Calculated properties

| compound | symmetry | case | method | lowest optical phonon at the zone centre (negative if imaginary) [cm⁻¹] |
|---|---|---|---|---|
| Cd2Hg2SeTe3 | P3m1 | - | LDA | 20.26 |
| V2CSb | P63/mmc | - | HSE06 | 67.44 |
| Ag-In-Sn compound AgIn2Sn | P4mm | - | PET-OMat-S (machine-learned potential) | 22.79 |
| Nb-Mo-Zn compound Nb2MoZn | P4/mmm | -2.25% uniaxial strain along [110] | PET-OMat-S (machine-learned potential) | 118.0 |